ordered NbWS0.5Se3.5 (P3m1)
functional: PBE+D3(BJ)
formation energy per atom: -0.73 eV atom⁻¹

NiAs-type AlAs (P63/mmc)
functional: DFT-PBEsol
formation energy per atom: -0.27 eV atom⁻¹
measured: AlAs (zincblende, F-43m): formation enthalpy -116.3 kJ/mol, or -0.6027 eV/atom (300 K)

Re3N2S3 (P-62m)
functional: PET-OMAD-S (machine-learned potential)
formation energy per atom: 0.55 eV atom⁻¹

Hg2Cd4SSe5 (P3m1)
functional: PET-OMat-S (machine-learned potential)
formation energy per atom: -0.47 eV atom⁻¹